Q: What does GGA-PBEsol give for Sn4P7N [R3]?
A: The formation energy from the elements is 0.05 eV/atom.

Task: estimate the r²SCAN result for CrSi2-type vanadium digermanide.
Answer: formation energy from the elements -0.13 eV/atom

Task: estimate the MACE-MPA-0 (machine-learned potential) result for CuAgSn8 [C222].
Answer: formation energy from the elements 0.03 eV/atom

Task: estimate the BEEF-vdW result for CuAgMnSiS4 [I-4].
Answer: formation energy from the elements -0.54 eV/atom

Q: What does vdW-DF-cx give for ScPt5 [P6/mmm] (remark: doubtful: it includes the strain energy of another functional's geometry)?
A: The formation energy from the elements is -0.43 eV/atom.

Q: What does optB86b-vdW give for trirutile zinc tantalate (remark: doubtful: it includes the strain energy of another functional's geometry)?
A: The formation energy from the elements is -2.73 eV/atom.

Task: estimate the mBEEF result for HfZrCS [R3m] (remark: doubtful: it includes the strain energy of another functional's geometry).
Answer: formation energy from the elements -1.44 eV/atom

Q: What does PET-MAD-S 1.6+D3(BJ) (machine-learned potential) give for Sn3GeS4Se4 [P222]?
A: The formation energy from the elements is -0.35 eV/atom.

Task: estimate the r²SCAN result for MoPt4 [I4/mmm].
Answer: formation energy from the elements -0.21 eV/atom

Task: estimate the optB88-vdW result for Pd3Se2 [R32] (remark: doubtful: it includes the strain energy of another functional's geometry).
Answer: formation energy from the elements -0.17 eV/atom

Task: estimate the r²SCAN+rVV10 result for ZrTa2MoS8 [Pmm2].
Answer: formation energy from the elements -1.28 eV/atom

Task: estimate the GGA-PBEsol result for Zr2Nb2CN [P4mm].
Answer: formation energy from the elements -0.71 eV/atom

Q: What does r²SCAN+rVV10+SOC give for HfTiTe2 [P-62m]?
A: The formation energy from the elements is -0.75 eV/atom.

Task: estimate the r²SCAN result for Ba4Pd2TeS [Imma].
Answer: formation energy from the elements -1.28 eV/atom

Task: estimate the vdW-DF-cx result for In2GaNSb2 [P3m1] (remark: doubtful: it includes the strain energy of another functional's geometry).
Answer: formation energy from the elements 0.21 eV/atom

Q: What does r²SCAN+D3(BJ)-ATM give for Sc2Zr3N4 [P-3m1]?
A: The formation energy from the elements is -1.92 eV/atom.

Task: estimate the r²SCAN result for Ba3Sc4O9 [R-3m].
Answer: formation energy from the elements -3.53 eV/atom

Q: What does AM05 give for VSiGe [P3212] (remark: doubtful: it includes the strain energy of another functional's geometry)?
A: The formation energy from the elements is -0.43 eV/atom.

Task: estimate the HSE result for Mg2Ge2PSbAs2 [C2].
Answer: formation energy from the elements -0.29 eV/atom

Task: estimate the GGA-PBEsol result for TaAgS2 [P63/mmc].
Answer: formation energy from the elements -0.85 eV/atom

Q: What does GGA-PBEsol give for Tl2HgSe2 [Pbam]?
A: The formation energy from the elements is -0.24 eV/atom.

Q: What does r²SCAN+SOC give for CdSn4Te5 [I4/mmm] (remark: doubtful: it includes the strain energy of another functional's geometry)?
A: The formation energy from the elements is -0.27 eV/atom.

Task: estimate the DFT-LDA result for Ti2WCo3Al2Ge [Pm] (remark: doubtful: it includes the strain energy of another functional's geometry).
Answer: formation energy from the elements -0.36 eV/atom

Q: What does LAK give for Ca6TiO8 [Fm-3m] (remark: doubtful: it includes the strain energy of another functional's geometry)?
A: The formation energy from the elements is -3.32 eV/atom.

Q: What does HSE give for Sc8TaSbS4 [Amm2]?
A: The formation energy from the elements is -1.27 eV/atom.

Q: What does HSE give for Pt2Pd9Cu [P4/mmm]?
A: The formation energy from the elements is -0.06 eV/atom.

Task: estimate the r²SCAN result for BaIrNiSi2 [I-4m2].
Answer: formation energy from the elements -0.69 eV/atom

Q: What does r²SCAN give for Nb2IrCo3 [P63/mmc]?
A: The formation energy from the elements is -0.16 eV/atom.

Q: What does GGA-PBEsol give for scandium aluminate perovskite?
A: The formation energy from the elements is -3.36 eV/atom.

Task: estimate the PBEsol+D3 result for Ca4H3F5 [P-43m].
Answer: formation energy from the elements -2.87 eV/atom

Q: What does PET-MAD-S 1.6 (machine-learned potential) give for Mg4Au2Sn [R-3m]?
A: The formation energy from the elements is -0.40 eV/atom.

Task: estimate the GGA-PBEsol result for CaPd4Zn2 [I4/mmm].
Answer: formation energy from the elements -0.49 eV/atom